Simulation summary

Calculations on a (100)-oriented surface of tetragonal YPt2Cu2 (I4/mmm, tetragonal) (7.5 Å thick layer) with r2SCAN+SOC yield a work function of 3.95 eV.

Calculations on a (110)-oriented surface of cubic ZrRhCuIn (F-43m, cubic) (4.5 Å thick layer) with r2SCAN+D3(BJ) yield a work function of 4.05 eV.

With vdW-DF3-opt1, we obtain for the (11-20) surface of ZrV3C4 (R-3m) (7.5 Å film) a work function of 4.00 eV.

With DFT-r2SCAN, we obtain for a (110)-oriented surface of rocksalt tin monoarsenide (4.0 Å thick layer) a work function of 5.08 eV.

Calculations on a (001)-oriented surface of orthorhombic Ru3Rh2CoAl6 (Immm, orthorhombic) (6.3 Å thick layer) with r2SCAN+rVV10 yield a work function of 4.82 eV.

With DFT (LDA), we obtain for a thin film exposing the (001) face of CaPd2Sn (≈11-Å-thick layer with the outermost Ca substituted by Mg, indices in the ordered crystal's lattice basis) a work function of 4.21 eV.

Calculations on a (110)-oriented surface of tetragonal TiRh5Ga4 (P4/mmm, tetragonal) (8.3 Å thick layer) with HISS yield a work function of 4.78 eV.

With DFT-PBEsol, we obtain for Cd replacing Sb (site 3 of 3) in a sheet of ScSb3Se4Te2 (1 of 6 replaced) (remark: doubtful) a work function of 5.84 eV.

With MS-PBEl, we obtain for a (0001)-oriented surface of trigonal ScPd2In2 (P-3m1, trigonal) (16.4 Å thick layer) a work function of 3.98 eV.

Calculations on a (001)-oriented surface of orthorhombic Cu2InSn (Pmmn, orthorhombic) (14.2 Å thick layer) with DFT (LDA) yield a work function of 4.19 eV.

Calculations on the (010) surface of CrMoAs2 (Pmc21) (12.5 Å film) with DFT-HSE06 yield a work function of 3.16 eV.

Calculations on a (0001)-oriented surface of rhombohedral Y2Pt6Si (R-3m, rhombohedral) (5.8 Å thick layer) with mBEEF yield a work function of 4.92 eV.

With DFT-r2SCAN, we obtain for a (11-20)-oriented surface of NiAs-type cobalt monoantimonide (P6_3/mmc, hexagonal) (7.6 Å thick layer) a work function of 4.85 eV.

With DFT-PBEsol, we obtain for the (001) surface of NbRhNi2 (Pmmn) (4.6 Å film) a work function of 4.52 eV.

With DFT-HSE06, we obtain for a (11-20)-oriented surface of trigonal LiSrZnF6 (P312, trigonal) (10.3 Å thick layer) a work function of 9.55 eV.

With DFT-r2SCAN, we obtain for a (101)-oriented surface of tetragonal Pt2Ni3 (I4/mmm, tetragonal) (5.3 Å thick layer) a work function of 4.96 eV.